Calculated properties

Calculations on Hf3VRh2 (P4/mmm) with r2SCAN yield a maximum integrated spin magnetization within an atomic sphere of 1.92 μ_B.
With r2SCAN+rVV10, we obtain for ThBi2 (P4/nmm) a single-crystal elastic constant C11 of 118 GPa, a single-crystal elastic constant C12 of 68.8 GPa, a single-crystal elastic constant C13 of 43.7 GPa, a single-crystal elastic constant C33 of 106 GPa, a single-crystal elastic constant C44 of 22.5 GPa and a single-crystal elastic constant C66 of 67.9 GPa.
Calculations on Cs2MnRhS4 (C2/c) with r2SCAN+rVV10 yield an effective mass m_n* for electrons 5° away from [10−1] of 2.1 m₀, an effective mass m_n* for electrons 11° away from [101] of 2.5 m₀ and a conduction-band effective mass along b of 3.2 m₀.
Calculations on La4Pd (I4/m) with r2SCAN yield a La 5d orbital occupancy per atom of 2.2, a lanthanum 5d band centre (filled states only, Fermi level at zero) of -1.18 eV, a La 4f orbital occupancy per atom of 0.1, a lanthanum 4f band centre (filled states only, Fermi level at zero) of -1.10 eV, a Pd 4d orbital occupancy per atom of 9.2 and a palladium 4d band centre (filled states only, Fermi level at zero) of -3.29 eV.
Calculations on HfRh3B (Pm-3m) with r2SCAN yield a perceptual lightness L* of 72, a CIELAB a* of 6, a b* of -13 and a CIELAB chroma C* of 14.
With HSE06, we obtain for La3(BO3)S3 (P-1) a theoretical VBM–CBM gap of 2.5 eV.
Calculations on Na2Sc2ZrSe6 (C2/m) with r2SCAN+rVV10 yield a formation energy from the elements of -1.8 eV/atom.
With r2SCAN, we obtain for Sc4Cu3Al (P4/mmm) an unscreened plasma frequency of 4.02 eV, a root mean square (RMS) electron velocity on the Fermi surface of 4.36 ×10⁵ m/s, a product of electrical resistivity ρ and carrier mean free path λ of 13.9 ×10⁻¹⁶ Ω m², a smallest intraband plasma frequency of 3.59 eV, a Drude plasma energy (maximum over directions) of 4.22 eV and a resistivity–mean free path product along the best axis of 13.0 ×10⁻¹⁶ Ω m².
Calculations on Ta3VMo2 (P4/mmm) with r2SCAN yield an unscreened Drude plasma frequency ħω_p of 4.76 eV, a minimum unscreened ħω_p over polarizations of 3.55 eV, a ħω of the lowest plasmon of 11.08 eV, a −Re(ε)/Im(ε) at a wavelength of 633 nm of 0.05, a solar absorptivity of the opaque material of 36 % and a visible light transmission (VLT) through a 10 nm film of 24 %.
With r2SCAN, we obtain for Sr2FePt4Ge3 (P-4m2) a maximum integrated spin magnetization within an atomic sphere of 3.25 μ_B.
Calculations on CuP4Se4I (Cmce) with r2SCAN+rVV10 yield a m_h* along c of 0.59 m₀, a hole mass along the a-axis of 1.2 m₀ and a b-axis hole mass m_h,b of 3.1 m₀.
With r2SCAN+rVV10, we obtain for BaAsN (C2/m) a ρλ figure of merit along the worst transport axis of 107 ×10⁻¹⁶ Ω m².